r²SCAN gives a (001) slab of Mg1 Pd1 Si1 (space group P21/c) (top layer half a layer of Pd, then Mg and, on the other side, top layer half a layer of Pd, then Pd) a mean surface energy of 1.39 J/m² and a mean tensile surface stress averaged over directions of 1.3 N/m. r2SCAN+rVV10 gives a (0001) slab of As1 Bi2 Te1 (space group R-3m) (top layer Te, then Bi and, on the other side, top layer Bi, then As) a mean surface energy of 0.46 J/m² and a mean tensile surface stress averaged over directions of 0.9 N/m. r²SCAN predicts that a (11-21) slab of Al1 Mg1 Y1 (space group P-62m) (top layer MgAl, then Y and, on the other side, top layer 2 Al, then 2 Y) has a mean surface energy of 1.19 J/m² and a mean tensile surface stress averaged over directions of 0.6 N/m. r²SCAN gives a (110) slab of L12 TaIr3 (space group Pm-3m) (top layer TaIr, then 2 Ir and, on the other side, top layer 2 Ir, then TaIr) a mean surface energy of 3.41 J/m² and a mean tensile surface stress averaged over directions of 2.2 N/m. r²SCAN gives a (0001) slab of rhombohedral Ni3C (top layer 3 Ni, then C and, on the other side, top layer C, then 3 Ni) a mean surface energy of 2.43 J/m² and a mean tensile surface stress averaged over directions of 2.7 N/m. r²SCAN predicts that a (110) slab of Ni4 Sn1 U1 (space group F-43m) (top layer 2 Ni, then UNi2Sn and, on the other side, top layer UNi2Sn, then 2 Ni) has a mean surface energy of 1.49 J/m² and a mean tensile surface stress averaged over directions of 2.9 N/m. r²SCAN predicts that a (010) slab of Cu2 Ge1 S2 Te2 Zn1 (space group Fmm2) (top layer ZnGeS2, then Cu2Te2 and, on the other side, top layer Cu2Te2, then ZnGeS2) has a mean surface energy of 0.34 J/m² and a mean tensile surface stress averaged over directions of 1.3 N/m. r²SCAN predicts that the (112) surface of AgCuCdSiS4 (space group I-4) (ending in S over 2 S and, on the other side, ending in S over AgCuCdSi) has a mean surface energy of 0.54 J/m² and a mean tensile surface stress averaged over directions of 0.2 N/m. r²SCAN gives a (0001) slab of Au2 Mg1 Sc1 Zn2 (space group P-3m1) (top layer Mg, then AuZn and, on the other side, top layer AuZn, then Sc) a mean surface energy of 0.96 J/m² and a mean tensile surface stress averaged over directions of 0.5 N/m. r²SCAN gives a (201) slab of Ga5 W2 (space group P4/mbm) (top layer Ga, then WGa and, on the other side, top layer WGa, then Ga) a mean surface energy of 1.25 J/m² and a mean tensile surface stress averaged over directions of 3.0 N/m. r²SCAN gives a (111) slab of Co1 Ga3 (space group P42/mnm) (top layer 2 Ga, then Co and, on the other side, top layer Ga, then 2 Ga) a mean surface energy of 1.06 J/m² and a mean tensile surface stress averaged over directions of 1.9 N/m. r²SCAN predicts that a (101) slab of Al2 Ga1 P3 (space group Cc) (top layer Al2 Ga1 P3, then Al2 Ga1 P3) has a mean surface energy of 1.00 J/m², an empty surface states below conduction bottom of 0.45 eV and a mean tensile surface stress averaged over directions of 0.6 N/m. r²SCAN gives a (110) slab of B2 Ge1 Mn5 (space group I4/mcm) (top layer half a layer of B, then 2 Mn and, on the other side, top layer half a layer of B, then Mn4B2) a mean surface energy of 2.14 J/m² and a mean tensile surface stress averaged over directions of 0.7 N/m. r²SCAN gives the (10-11) surface of Mg2Cu3Si (space group P63/mmc) (ending in MgCu over Si and, on the other side, ending in Mg over 2 Cu) a mean surface energy of 1.52 J/m² and a mean tensile surface stress averaged over directions of 1.4 N/m. r²SCAN predicts that the (001) surface of Ba4CaMg (space group P4/mmm) (ending in Ba over Ca and, on the other side, ending in Ba over Mg) has a mean surface energy of 0.27 J/m² and a mean tensile surface stress averaged over directions of 0.2 N/m. r²SCAN gives a (11-20) slab of Cu1 Ir1 Mg3 Pd1 Y3 (space group P-6) (top layer Mg, then Y and, on the other side, top layer 2 Mg, then IrPdCu) a mean surface energy of 1.14 J/m² and a mean tensile surface stress averaged over directions of 1.3 N/m. r²SCAN predicts that a (10-11) slab of Sb3 Sn3 Y10 (space group P-62m) (top layer half a layer of Y, then Sb and, on the other side, top layer half a layer of Y, then Sn) has a mean surface energy of 1.18 J/m² and a mean tensile surface stress averaged over directions of 1.1 N/m. r²SCAN predicts that the (001) surface of Hf2MnCo (space group P4/mmm) (ending in Hf over Mn and, on the other side, ending in Co over Hf) has a mean surface energy of 2.39 J/m² and a mean tensile surface stress averaged over directions of -0.5 N/m. r²SCAN gives a (0001) slab of Hf1 N1 Zr1 (space group P3m1) (top layer Hf, then N and, on the other side, top layer Zr, then N) a mean surface energy of 2.12 J/m² and a mean tensile surface stress averaged over directions of 1.5 N/m. r²SCAN gives a (100) slab of Cu1 In1 Ni1 Ti1 (space group F-43m) (top layer half a layer of NiCu, then TiIn) a mean surface energy of 2.04 J/m² and a mean tensile surface stress averaged over directions of 2.0 N/m. r²SCAN predicts that a (111) slab of Heusler Ni2TiAl (top layer half a layer of Ni, then Al and, on the other side, top layer half a layer of Ni, then Ti) has a mean surface energy of 2.37 J/m² and a mean tensile surface stress averaged over directions of 2.0 N/m. r²SCAN gives a (111) slab of N1 Ta3 Zn2 (space group P4132) (top layer 3 Ta, then 3 Zn and, on the other side, top layer Ta3N3, then 3 Ta) a mean surface energy of 2.64 J/m² and a mean tensile surface stress averaged over directions of 1.8 N/m. r²SCAN gives a (110) slab of Ir1 O12 Sr4 Ti3 (space group P4/m) (top layer Sr4O4, then 2 O and, on the other side, top layer 2 O, then Ti3IrO4) a mean surface energy of 1.28 J/m² and a mean tensile surface stress averaged over directions of 2.0 N/m. r²SCAN gives the (211) surface of Ba4Si23 (space group Pm-3n) (ending in Si over BaSi3 and, on the other side, ending in Si over Ba2Si3) a mean surface energy of 0.50 J/m² and a mean tensile surface stress averaged over directions of 1.2 N/m.